Pt10In2AsP [Pmmm] was studied in DFT (PBE) (remark: doubtful: it includes the strain energy of another functional's geometry), where its heat of formation equals -0.35 eV per atom.

As measured, Sb2Te3 (R-3m) has a formation enthalpy of -56.49 kJ/mol, or -0.1171 eV/atom (273 K, metal solution calorimetry). Within PBE+D3(BJ), diantimony tritelluride (Sb2Te3) [Pnma] is found to have a heat of formation of -0.08 eV per atom.

Within r2SCAN meta-GGA, PtCo2MnFe4 [P4/mmm] is found to have a heat of formation of -0.13 eV per atom.

Ni3CoSi8 [Pmmm] was studied in r2SCAN meta-GGA, where its heat of formation equals -0.40 eV per atom.

In4Sb3N [P-43m] was studied in MACE-MPA-0 (machine-learned potential), where its heat of formation equals 0.05 eV per atom.

Within PET-OMAD-S (machine-learned potential), SnSi4 [C2] is found to have a heat of formation of 0.07 eV per atom.

Within DFT (PBE), Zr6CoGa2 [P-62m] (remark: doubtful: it includes the strain energy of another functional's geometry) is found to have a heat of formation of -0.41 eV per atom.

Measurements on KO3Cl (P21/m) find a formation enthalpy of -397.73 kJ/mol (298.15 K). monoclinic KO3Cl [P21/m] was studied in DFT (PBEsol), where its heat of formation equals -0.85 eV per atom.

OsSbSe [P21/c] was studied in DFT (PBEsol), where its heat of formation equals -0.22 eV per atom.

PbSiS3 [R3c] was studied in PET-MAD-S 1.6 (machine-learned potential), where its heat of formation equals -0.60 eV per atom.

Cu4BiP3S4 [Pm] was studied in DFT-LDA (remark: doubtful: it includes the strain energy of another functional's geometry), where its heat of formation equals -0.24 eV per atom.

ScGaO3 [R-3] was studied in DFT (PBEsol), where its heat of formation equals -2.74 eV per atom.

HgCdCs2Br6 [P-3m1] was studied in DFT (PBE), where its heat of formation equals -1.22 eV per atom.

Within r2SCAN meta-GGA, Mg2SrBa3P3Cl3 [Cm] (remark: doubtful: it includes the strain energy of another functional's geometry) is found to have a heat of formation of -1.57 eV per atom.

SnGeSi4O12 [C2] was studied in PBE+D3 (remark: doubtful: it includes the strain energy of another functional's geometry), where its heat of formation equals -2.31 eV per atom.

GaInO3 [R32] was studied in r2SCAN meta-GGA (remark: doubtful: it includes the strain energy of another functional's geometry), where its heat of formation equals -1.91 eV per atom.

As measured, ZrSi2 (Cmcm) has a formation enthalpy of -159 kJ/mol (C49, 298 K). Within DFT-LDA, C49 zirconium disilicide (remark: doubtful: it includes the strain energy of another functional's geometry) is found to have a heat of formation of -0.76 eV per atom.

Within DFT (PBEsol), Ni3CoSi2 [P21/m] is found to have a heat of formation of -0.61 eV per atom.

PdRbCsBr3Cl3 [C2] was studied in DFT-LDA (remark: doubtful: it includes the strain energy of another functional's geometry), where its heat of formation equals -1.45 eV per atom.

Within DFT (PBEsol), Zr3Hf [P63/mmc] is found to have a heat of formation of 0.00 eV per atom.

In experiments on HfSi (Pnma), the formation enthalpy is -34 kcal/mol (298 K, listed as formation energy). FeB-type hafnium monosilicide [Pnma] was studied in MS2 (remark: doubtful: it includes the strain energy of another functional's geometry), where its heat of formation equals -0.74 eV per atom.

When Nb3Cl8 (P-3m1) is measured, the formation enthalpy is -1610 kJ/mol (Nb3Cl8 type). Within PBE+D3(BJ), triniobium octachloride (Nb3Cl8) [P-3m1] is found to have a heat of formation of -1.40 eV per atom.

NbTaAs2SbP [Cm] was studied in PET-OMat-S (machine-learned potential), where its heat of formation equals -0.38 eV per atom.

L11 PtCu [R-3m] was studied in PET-OMat-S (machine-learned potential), where its heat of formation equals -0.17 eV per atom.